First-principles data

Within PBEsol + dilute-defect thermodynamics, RhSi (Pnma) (0.2 at.% excess Si) (remark: the same calculation in r2SCAN missed its lab check on diffusion in compounds; a lower path may exist) is found to have an effective diffusion activation energy, Rh vacancy mechanism, c direction, 300 °C, including vacancy formation and migration of 4.03 eV, an E_a = E_f + E_m for diffusion along [001] mediated by Rh antisite-vacancy pairs at 300 °C, effective value of 10.86 eV, an E_a = E_f + E_m for diffusion along [001] mediated by Si antisite-vacancy pairs at 300 °C, effective value of 3.08 eV, a Q_2V,eff (∥ c, 300 °C), E_f,2V + E_m,2V of 5.66 eV and an apparent activation energy for diffusion parallel to c by the Rh interstitial mechanism at 300 °C, formation and migration energies combined of 6.63 eV.